r2SCAN gives cubic CdNi₄Li [F4̄3m] a Ni 3d electron count per atom (filled states) of 8.9, an occupied Ni 3d band center relative to the Fermi level of -1.79 eV, a Cd 4d electron count per atom (filled states) of 10 and an occupied Cd 4d band center relative to the Fermi level of -8.89 eV.
r2SCAN gives trigonal SnPd₃Ti₂ [P3̄m1] an E_f of -0.57 eV per atom.
r2SCAN + spin-orbit coupling gives pure-silica chabazite (SiO₂) a spin-orbit-induced spin splitting in the valence band of 0.00 meV, a k-linear spin-splitting coefficient of the valence band of 0.00 eV Å, a CB spin splitting of 0.00 meV and a spin-splitting coefficient α for conduction electrons of 0.00 eV Å.
r2SCAN+U gives tetragonal MoTa₂O₆ [P4₂/mnm] an E_f of -2.79 eV per atom.
r2SCAN predicts that cubic ReHoSr₂O₆ [Fm3̄m] has a lightness (L*) of 39, an a* coordinate in CIELAB color space of -1, a b* of -6 and a C* value in CIELAB color space of 7.
r2SCAN+rVV10 gives trigonal ZrHg₂S₂ [P3̄m1] a mh (∥ ab) of 0.47 m0 and a hole mass parallel to the c-axis of 0.85 m0.
r2SCAN predicts that NiAgZn2 [R-3m] has a mean Ni Bader volume of 12.7 Å3, a mean Ag Bader volume of 16.6 Å3 and a mean Zn Bader volume of 13.0 Å3.
r2SCAN predicts that monoclinic GaNi₂Y₂ [C2/c] has a C44 of 32.9 GPa, a C55 of 44.7 GPa, a C66 of 38.9 GPa, a C15 of -8.9 GPa, a C25 of 7.7 GPa and a C35 of -7.4 GPa.
r2SCAN predicts that orthorhombic InAu₄GeSb₂ [Fmmm] has a bare plasma frequency ωpl of 8.39 eV, a root-mean-square Fermi velocity of 10.9 ×10⁵ m/s, a ρ0 × λ of 8.58 ×10⁻¹⁶ Ω m², a plasma frequency along the direction where it is lowest of 8.06 eV, a largest principal plasma frequency of 8.57 eV and a resistivity scaling figure of merit ρλ for the best axis of 8.27 ×10⁻¹⁶ Ω m².
r2SCAN predicts that orthorhombic Sn₃Sc₇N₂ [Cmmm] has a PDOS(EF) of scandium 3d orbitals per eV per atom of Sc of 0.86, a PDOS(EF) of tin 5s orbitals per eV per atom of Sn of 0.020, a PDOS(EF) of tin 5p orbitals per eV per atom of Sn of 0.12 and a PDOS(EF) of nitrogen 2p orbitals per eV per atom of N of 0.046.
r2SCAN gives orthorhombic MgSi₂B₁₂ [Pnma] an energy above the hull (EAH) of 0.0 meV atom⁻¹, a cohesive energy Ec of 5.82 eV per atom and a calculated density of 2.48 g cm⁻³.
r2SCAN+rVV10 gives monoclinic Ce₂LaRb₃S₆ [C2/m] a Ce atomic magnetic moment μ(Ce) of 0.99 μ_B.